crystal	space group	case	method	remark	result
gas-phase ligand exchange TiCpCl3 + AlCl3 → TiCl4 + AlCpCl2	-	-	PW6B95-D3(BJ)//ωB97X-D3(BJ)	not checked against measurements	heat of reaction ΔH at 298 K 79.1 kJ mol⁻¹
BN	F-43m	interstitial Mg, neutral, 1e20 defects/cm³	PBEsol (partly with r²SCAN force constants) + T-matrix and Boltzmann transport	the same calculation in r2SCAN missed its lab check; from a small supercell, whose images affect the defect strongly	relative decrease in lattice thermal conductivity κL at room temperature 70 %; defect-induced thermal resistivity at room temperature 2.7 m K/kW
polar orthorhombic (Pca21) ZrO2 with Al on 12.5% of the cation sites and compensating vacancies on 3.12% of the O sites, with the dopants filling adjacent cation planes in turn, normal to the polar phase's b axis	-	stress-free, Zr28Al4O62 cell, lowest unconstrained path found for polarization reversal in 32 formula units	HSE06 on r²SCAN+rVV10 geometries	the polar phase is strongly distorted	calculated Eg (at the transition state) 5.20 eV
interstitial O near the interface of SiO2 with the polar 4H-SiC faces, (0001) and (000-1)	-	0.6 Å into the amorphous SiO2 from interface 2, the C face, (000-1), of 4H-SiC against SiO2, bonded to 1 C + 2 Si at charge +2, bonded to 2 Si at charge -2	HSE06	one site in one model	total spin magnetic moment (q = -1) 1 μ_B; shortest bond length of the O atom, to Si, charge state -1 1.601 Å; net atomic charge on the O atom from IAO population analysis, charge state -1 -0.93 e; largest atomic Hirshfeld spin population, on C, charge state -1 0.58 μ_B
wurtzite aluminium nitride	P63mc, hexagonal	Y–Y complex (Y_Al–Y_Al), charge -1, spin 1/2, about Cs symmetry, nucleus: N with 4 Al at 1.87 to 1.94 Å, 3.64 Å from the atom with the most spin	DD-PBE0 on HSE06 geometries	-	¹⁴N isotropic hyperfine coupling constant 21.5 MHz; ¹⁴N anisotropic hyperfine constant b (A∥ = a + 2b) 1.02 MHz; net spin within the atom's Voronoi cell 0.045 electrons
unsupported 5-cation-layer Hf0.5Zr0.5O2 (211) slab cleaved from the antipolar Pbca phase	-	indexed with a = 10.0 Å, b = 5.2 Å, c = 5.1 Å, alternating Hf/Zr layers, coverage of 8 H2O per 90 Å² surface cell on each side	r²SCAN+rVV10	not checked against measurements; some molecules are loosely bound and turn easily; sensitive to the arrangement of H	average cation–OH bond length for OH coordinated to 3 cations on the lower-vacuum-level face 2.29 Å; avg. Bader charge of 3-fold cation-coordinated OH on the slab face with lower E_vac -0.70 e
inward diffusion of N at the Rh(100) surface	-	the most weakly bound atom of an adsorbed layer of 5.2 N atoms/nm² (3 per cell), with the others left on the surface, from its most stable site on the surface to that up to 2.15 Å deep	r²SCAN+rVV10 + harmonic transition-state theory on rescaled rev-vdW-DF2 geometries and vibrations	not checked against measurements	common logarithm of the first-order rate constant (s⁻¹) at 200 °C -3.4; common logarithm of the first-order rate constant (s⁻¹) at 300 °C -0.6; common logarithm of the first-order rate constant (s⁻¹) at 400 °C 1.3
monoclinic hafnium dioxide	P21/c, monoclinic	Y–Mg complex (Y_Hf–Mg_Hf), charge 0, spin 1/2, about C1 symmetry, nucleus: Hf with 7 O at 2.09 to 2.26 Å, 3.1 Å from the atom with the most spin	r²SCAN on HSE06 geometries	-	net spin within the atom's Voronoi cell -0.006 electrons